DFT results

Cs<sub>5</sub>Nb<sub>14</sub>O<sub>20</sub> (I4/mmm) by PBEsol -> cell volume per atom 15.3 Å^3/atom
KMo2O5 (Immm) by r2SCANh -> density ρ 4.62 g/cc, energy relative to the most stable decomposition products 205 meV per atom
Al<sub>10</sub>Cu<sub>2</sub>La (Fmmm) by r²SCAN -> magnetization M 0.00 μ_B/atom
LiO<sub>5</sub>Sr<sub>2</sub>Ta (Imma) by HSEsol -> theoretical minimum vertical gap between the valence and conduction bands 2.36 eV, density ρ 6.21 g/cc, energy relative to the most stable decomposition products 91 meV per atom
Ac2MgZrTe6 (P21/c), (100) surface by r2SCAN+rVV10 -> surface energy σ 0.60 J/m2
Bi<sub>4</sub>Br<sub>9</sub>Ca<sub>12</sub>K<sub>3</sub>Se<sub>3</sub> (R32) by r²SCAN -> magnetization M 0.00 μ_B/atom
Ba2Nd2Zn2H (I-4) by r2SCAN+rVV10 -> cell volume per atom 29.5 Å^3/atom
KN<sub>3</sub>OTi<sub>3</sub> (P4/nmm) by r²SCAN -> magnetization M 0.00 μ_B/atom
Mg13Zn7Sb4O28F4 (I-42m), (110) surface by r²SCAN (remark: may be polar) -> surface energy σ 1.45 J/m2
Na2Zn2O3 (P43212) by r²SCAN -> potential vs. Na metal for removing the least tightly bound Na atom 3.48 V, volume occupied by the most loosely bound sodium atom 1.1 Å3, binding energy of the most easily removed Na atom 3.48 eV, M<sub>tot</sub>(cell with one Na atom removed) − M<sub>tot</sub>(pristine cell) 0.94 μ_B, initial Na extraction voltage 3.48 V
Ge<sub>3</sub>Ta<sub>5</sub>(112) surface (I4/mcm) by r²SCAN -> work function 3.92 eV
AlGe<sub>2</sub>Ru<sub>6</sub>Ti<sub>3</sub> (Immm) by r²SCAN -> density ρ 9.25 g/cc, energy relative to the most stable decomposition products -20 meV per atom, crystal binding energy relative to isolated atoms 6.07 eV/atom, DOS at E<sub>F</sub> 0.42 per eV per atom
HgMg<sub>34</sub>Se<sub>36</sub>Zn (P-3m1) by the study of doping limits (r2SCAN+rVV10, against HSE06's band edges) -> p-type Fermi-level pinning energy above the valence-band maximum 0.06 eV, n-type Fermi-level limit below E<sub>C</sub> 1.23 eV, min(n-type doping limit below CBM, p-type doping limit above VBM) 0.06 eV
Zr<sub>3</sub>N<sub>4</sub> (zirconium(IV) nitride) (C2/m) by r²SCAN -> density ρ 5.75 g/cc, crystal binding energy relative to isolated atoms 6.97 eV/atom [observed: Zr3N4 (phase not stated): density = 5.9 g/cm³]
Bi<sub>2</sub>S<sub>3</sub> (bismuth(III) sulfide) (R-3m) by r2SCAN+rVV10 -> magnetization M 0.00 μ_B/atom
PdAl3 (Cmcm) by PBEsol -> cell volume per atom 15.8 Å^3/atom